At the r2SCAN level, Ga6 Sc1 Y2 (space group P-31m) shows an average DOS within approximately ±0.4 eV of the Fermi level of 0.434 states/eV per atom.
At the MS0 level, a vanadium-for-W substitution in Mo3 Ta1 W1 (space group I4mm) (sublattice concentration 1/5) (remark: doubtful: it includes the strain energy of another functional's geometry) shows an energy of substitution of -0.35 eV.